With r²SCAN, we obtain for LaBN2 (#174) a computed band gap of 0.89 eV. With r²SCAN+rVV10, we obtain for Gd2SnO2Cl4 (#99) a quadrupole splitting of ¹¹⁹Sn of 1.74 mm/s.